Calculated properties

- Hf2WS5Te [P3m1, no. 156]: rVV10 calculated energy gap 0.00 eV
- NiZrO3 [R-3]: vdW-DF-cx (remark: doubtful: it includes the strain energy of another functional's geometry) enthalpy of formation -2.36 eV atom⁻¹
- CoIn2 [Cmc2_1, no. 36], 7.5 GPa: PET-OMAD-S (machine-learned potential) relative enthalpy ΔH vs. the Fddd polymorph 157.5 meV per atom
- V3Ta5 [P4/mmm, no. 123], +1% (001) biaxial strain: DFT (PBEsol) (remark: doubtful) total energy per atom referenced to zero strain 2.748 meV per atom
- MnPd3Zn4 [P4/mmm], +1% biaxial strain in the (001) plane: DFT (PBEsol) a-axis length 3.084 Å, lattice parameter c 11.46 Å, mass per unit volume 9.685 g cm⁻³, average nearest-neighbor distance 2.604 Å, shortest Mn–neighbor distance in the first coordination shell 2.585 Å, maximum first-shell Mn–neighbour separation r_max 3.084 Å
- SnZn3S2Se2 [Cmm2]: DFT (PBEsol) static dielectric constant 15.5
- SmMn2Sn2 [I4/mmm, no. 139]: DFT (PBEsol) (remark: not the ground state) net magnetization 2.39 μ_B/atom
- Ga5H9 [I4mm, no. 107]: r2SCAN+D3(BJ) electron effective mass 0.37 mₑ
- CoNi3Se4 [P-43m, no. 215], -0.5% (110) biaxial strain: DFT-LDA atomic volume 16.8 Å3/atom
- Ba3SiS4O [R3m, no. 160], 0.5 GPa: PBEsol+D3 calculated min. direct gap 2.803 eV
- VPtS2Se2 [Pm, no. 6], in the TaPtS2Se2 lattice: vdW-DF-cx net magnetization 0.16 μ_B/atom
- CrAu3 [Pm-3m], +1% biaxial strain in the (001) plane: DFT-LDA mean in-plane normal stress in the tension-positive convention 0.968 GPa
- TiTaRh5Pt [Pmm2, no. 25]: PET-OMat-S (machine-learned potential) lowest zone-center optical phonon frequency (negative if imaginary) 111.0 1/cm
- TiRh [Pmma, no. 51]: DFT (r2SCAN) enthalpy of formation -0.82 eV atom⁻¹; vs measured: TiRh (phase not stated): formation enthalpy -143 kJ/mol (calorimetry at 1400 K, high-temperature mixing calorimetry)
- Pb3GeSe4 [Pm], P1 order: r2SCAN+rVV10 mass per unit volume 7.015 g cm⁻³, average nearest-neighbor distance 2.698 Å, a-axis length 7.036 Å, cell length b 4.039 Å, lattice parameter c 8.730 Å, conventional unit-cell parameter β 105.4 degrees
- C6H4FNO2 [P1, no. 1], 2 GPa: rVV10 atomic volume 8.9 Å3/atom
- SbCl5 [P2_1/c, no. 14]: r2SCAN+D3(BJ) (remark: without LO-TO splitting) highest Γ-point phonon frequency 388 1/cm
- ZrTi2WC4 [C2/m, no. 12]: hybrid DFT (HSE06) atomic volume 10.7 Å3/atom
- Ti2TaMo [P4/mmm, no. 123]: MACE-MPA-0 (machine-learned potential) Hill-averaged shear modulus GH 29.29 GPa, Young's modulus (Voigt–Reuss–Hill average) 82.12 GPa, elastic stiffness constant C11 167.2 GPa, elastic stiffness constant C12 121.3 GPa, elastic stiffness constant C13 115.3 GPa, elastic stiffness constant C33 230.3 GPa
- MnPtPdNi5 [P4/mmm, no. 123]: DFT (PBEsol) (remark: doubtful) E_MAE (easy axis > 0) -0.064 meV per atom, Ku -0.871 MJ/m³
- Mo3Al2 [P4/mbm, no. 127]: DFT (PBEsol) optical reflectance for 589 nm light 49.27 %, n(589 nm) 4.067, n(193 nm) 1.565
- ordered CuAl0.5Ga0.5O2 [R-3m, no. 166]: MACE-MPA-0+D3(BJ) (machine-learned potential) elastic stiffness constant C44 33.29 GPa, νH 0.322, polycrystalline longitudinal sound velocity 6.649 km s⁻¹, polycrystalline shear wave velocity 3.405 km s⁻¹, Debye temperature (elastic) 517.2 K
- Ba2AgAu4Sb3 [P-4m2, no. 115]: MACE-MPA-0 (machine-learned potential) enthalpy of formation -0.58 eV atom⁻¹
- LiAcFeH6 [P3m1], -0.5% uniaxial strain along [0001]: hybrid DFT (HSE06) calculated energy gap 2.82 eV